{"formula": "GeSi11", "sg": "P1", "case": "B substituting for Si (site 4 of 6), 1 in 33", "xc": "SCAN", "remark": "doubtful: it includes the strain energy of another functional's geometry", "substitution energy [eV]": 0.85}
{"formula": "AlB2-type hafnium diboride", "sg": "#191", "case": "carbon substituting for boron, substitution level 1/16", "xc": "DFT-PBEsol", "substitution energy [eV]": 2.09}
{"formula": "CuPt-type In0.5Al0.5P", "case": "tin substituting for phosphorus (next to 3 Al and 1 In), substitution level 1/14", "xc": "DFT-r2SCAN", "remark": "doubtful: it includes the strain energy of another functional's geometry", "substitution energy [eV]": 2.55}
{"formula": "Ta3Ge5Si", "sg": "#5", "case": "hafnium substituting for tantalum (next to 7 Ge and 3 Si), substitution level 1/9", "xc": "DFT-PBEsol", "substitution energy [eV]": -0.64}
{"formula": "alpha-silicon nitride", "sg": "#159", "case": "germanium substituting for nitrogen (site 2 of 4), substitution level 1/16", "xc": "revTPSS", "remark": "doubtful: it includes the strain energy of another functional's geometry", "substitution energy [eV]": 6.76}
{"formula": "Bi2Sb2SeSTe4", "case": "tin substituting for antimony (site 2 of 2) in a sheet, substitution level 1/4", "xc": "DFT-PBEsol", "remark": "doubtful: it includes the strain energy of another functional's geometry", "substitution energy [eV]": -0.02}
{"formula": "Au5Sb", "sg": "#155", "case": "silicon substituting for antimony, substitution level 1/4", "xc": "PBE+D3(BJ)", "remark": "doubtful: it includes the strain energy of another functional's geometry", "substitution energy [eV]": 0.07}
{"formula": "CdZnSSe", "sg": "R3m", "case": "Te substituting for Se, 1 in 7", "xc": "DFT (LDA)", "substitution energy [eV]": 0.52}
{"formula": "TiTaC2", "sg": "#123", "case": "hafnium substituting for titanium, substitution level 1/8", "xc": "DFT-PBEsol", "substitution energy [eV]": 0.03}
{"formula": "Ga2Al2As3Sb", "sg": "#25", "case": "selenium substituting for antimony, substitution level 1/4", "xc": "DFT-PBEsol", "substitution energy [eV]": -0.33}
{"formula": "platinum diiodide (PtI2)", "sg": "#2", "case": "bismuth substituting for platinum, substitution level 1/12", "xc": "DFT-PBE", "remark": "doubtful: it includes the strain energy of another functional's geometry", "substitution energy [eV]": -0.35}
{"formula": "germanium(IV) nitride (Ge3N4)", "sg": "#220", "case": "sulfur substituting for nitrogen, substitution level 1/16", "xc": "MACE-MPA-0 (machine-learned potential)", "substitution energy [eV]": 1.55}
{"formula": "ordered Mg0.25Zn0.75O", "sg": "#156", "case": "nitrogen substituting for oxygen (site 4 of 4), substitution level 1/16", "xc": "MACE-MPA-0 (machine-learned potential)", "substitution energy [eV]": 4.45}
{"formula": "Li5In4", "sg": "#164", "case": "cadmium substituting for indium (next to 3 In and 11 Li), substitution level 1/16", "xc": "DFT-PBEsol", "substitution energy [eV]": 0.08}
{"formula": "TaWS4", "sg": "P-6m2", "case": "La substituting for Ta, 1 in 4", "xc": "DFT-PBE", "remark": "doubtful: it includes the strain energy of another functional's geometry", "substitution energy [eV]": 2.57}
{"formula": "H2InCrO4", "sg": "Pm", "case": "Hg substituting for In, 1 in 4", "xc": "DFT-PBE", "substitution energy [eV]": 3.47}
{"formula": "Pd6Ge2Si", "sg": "#143", "case": "arsenic substituting for germanium (9-fold site), substitution level 1/6", "xc": "DFT-r2SCAN", "remark": "doubtful: it includes the strain energy of another functional's geometry", "substitution energy [eV]": 0.33}
{"formula": "ordered W0.25Mo0.75S2", "sg": "#25", "case": "nitrogen substituting for sulfur (site 1 of 4), substitution level 1/16", "xc": "PBE+D3(BJ)", "substitution energy [eV]": 1.79}
{"formula": "zirconium nitride bromide (ZrNBr)", "case": "carbon substituting for nitrogen in a sheet, substitution level 1/8", "xc": "DFT-PBE", "remark": "doubtful: it includes the strain energy of another functional's geometry", "substitution energy [eV]": 3.94}
{"formula": "ordered Sn0.25Si0.75", "sg": "#115", "case": "aluminum substituting for tin, substitution level 1/8", "xc": "TPSS", "remark": "doubtful: it includes the strain energy of another functional's geometry", "substitution energy [eV]": 0.07}
{"formula": "NbSi2C3", "sg": "P3m1", "case": "N substituting for C (next to 1 Nb and 3 Si), 1 in 12", "xc": "DFT-PBEsol", "substitution energy [eV]": -1.86}
{"formula": "ordered Sn0.2Si0.8C", "sg": "#156", "case": "aluminum substituting for tin, substitution level 1/4", "xc": "PET-MAD-S 1.6 (machine-learned potential)", "substitution energy [eV]": -2.36}
{"formula": "TiCoPt2Al2", "sg": "#38", "case": "tungsten substituting for titanium, substitution level 1/6", "xc": "DFT-PBE", "substitution energy [eV]": 2.23}
{"formula": "wurtzite cadmium sulphide", "sg": "#186", "case": "antimony substituting for sulfur, substitution level 1/18", "xc": "DFT-PBEsol", "substitution energy [eV]": 2.68}